## tetragonal Cu1 Ni9 Sn2 (P4/mmm)
r2SCAN meta-GGA results
Fermi-level DOS including spin-orbit effects: 0.85 per eV per atom

## tetragonal Ca1 In1 N1 Sr2 (P4/mmm)
r²SCAN+rVV10 results
magnitude of CQ(Ca): 10.3 MHz
position of the highest-frequency peak in the calcium NQR spectrum: 2.21 MHz
EFG Vzz (In): 11.9 ×10²¹ V/m²
In-site field-gradient asymmetry parameter: 0.00
magnitude of CQ(In): 222 MHz
position of the highest-frequency peak in the indium NQR spectrum: 37.0 MHz